Calculated properties

Compound & Space group & Functional & Result \\
\hline
IrRu3 & Imm2 & SevenNet-0 (machine-learned potential) & frequency of the highest optical mode at Γ in the computed cell 140.6 cm^-1; mixing energy relative to Ru and Ir in the P63/mmc structure -33.00 meV atom⁻¹ \\
Ga$_3$SrBa$_2$ & P-1 & DFT-r2SCAN & frequency of the highest optical mode at Γ in the computed cell 212.9 cm^-1; energy relative to the composition-weighted average of BaGa and SrGa in their R-3m forms 1.987 meV atom⁻¹ \\